{"compound": "BaAuGe2", "space_group": "Cmcm", "method": "DFT (r2SCAN)", "resistivity–mean free path product along the worst axis [×10⁻¹⁶ Ω m²]": 62.7}
{"compound": "Bi2GeO5", "space_group": "Cm", "method": "DFT (r2SCAN)", "energy spacing of the two uppermost valence bands [eV]": 0.30}
{"compound": "Ni6GaSb", "space_group": "P4/mmm", "method": "DFT (r2SCAN)", "nearest-neighbour bond length d(Ni–Ga) [Å]": 2.50, "shortest Ni–Ni bond length [Å]": 2.50, "nearest-neighbour bond length d(Ni–Sb) [Å]": 2.56}
{"compound": "Tl2HoInI6", "space_group": "R3", "method": "r²SCAN+rVV10 shifted to the HSE06 gap", "remark": "4f levels left out", "direct-transition absorption onset at α = 1 × 10⁴ cm⁻¹ [eV]": 3.28, "theoretical excess of the optical onset over the energy gap [eV]": 0.15, "direct-transition absorption onset at α = 10 × 10⁴ cm⁻¹ [eV]": 3.39, "direct absorption coefficient at 589 nm [per μm]": 0.00, "photovoltaic efficiency limit of a 0.5 μm film from direct optical transitions [%]": 2.3}
{"compound": "C3H9AsN6O4", "space_group": "P-1", "method": "r²SCAN+rVV10", "effective mass of electrons [mₑ]": 1.20}
{"compound": "Fr3Li2F5", "space_group": "Fmm2", "method": "DFT (r2SCAN)", "F 2p PDOS per atom integrated over occupied states": 5.8, "band center ε_2p − E_VBM of occupied F states [eV]": -0.98}
{"compound": "Sr3Rh7P2", "space_group": "R-3m", "method": "DFT (r2SCAN)", "interband contribution to ε_2 at 3 eV": 11, "interband contribution to ε_2 at 5 eV": 6.5}
{"compound": "Pd3AuZn8", "space_group": "C2/m", "method": "DFT (r2SCAN)", "shortest Zn–Zn bond length [Å]": 2.48, "nearest-neighbour bond length d(Pd–Zn) [Å]": 2.62, "nearest-neighbour bond length d(Au–Zn) [Å]": 2.73}